First-principles data

According to DFT (PBEsol), titanium tantalum indium carbide (Ti3TaIn2C2) [P3m1] has a wavenumber of the lowest-lying optical phonon at the Brillouin zone centre (negative if imaginary) of 66.83 cm⁻¹, an e-ph resistivity at 300 K (I ∥ ab) of 18.07 μΩ·cm, a c-axis resistivity due to electron-phonon scattering at 300 K of 57.42 μΩ·cm, an electron-phonon coupling strength λ of 0.290 and a mean free path of electrons at 300 K of 15.87 nm.
At the HSE03+SOC level, intermetallic MgSc2Ni [P4/mmm] shows an atomic volume of 19.8 A^3/atom.
At the r2SCAN meta-GGA level, Rh3Pd3Zn3In2Ga [Cmm2] (remark: doubtful: the cell and its end members may not have kept one structure) shows an E_mix (ref. RhPdZnGa and RhPdZnIn, both P4mm) of 17.89 meV per atom.
According to r2SCAN+rVV10+SOC, K4BaSnSe2Te2 [Pm] has an atomic volume of 43.1 A^3/atom.
At the DFT (PBEsol) level, Ca2RuN2 [I4/mmm] shows a computed electronic band gap of 0.00 eV.
According to DFT (PBEsol), AlGaPBi [Cc] has a formation energy from the elements of -0.16 eV per atom.
At the TPSS level, intermetallic RhZnSn [F-43m] shows an atomic volume of 18.6 A^3/atom.
According to DFT (PBEsol), ordered In0.75Al0.25As0.5Sb0.5 [Pmm2] (under uniaxial strain of +2% in the [010] direction) (remark: without LO-TO splitting) has a maximum zone-center phonon frequency (no LO-TO splitting) of 312 cm⁻¹.
According to HSE06 hybrid DFT, BiSbOS2 [Ima2] has a CBM effective mass of 0.33 m_0.
At the r2SCAN meta-GGA level, sodium silver bromide (NaAg4Br5) [I4/mmm] shows a computed electronic band gap of 1.49 eV.
At the r2SCAN meta-GGA level, CaAsPN4 [Cc] shows a one-third of the trace of the high-frequency dielectric tensor of 4.483 and a n_∞ (orientational average) of 2.117.
At the DFT (PBEsol) level, KBiSeTe [R3m] shows a CBM effective mass of 0.15 m_0.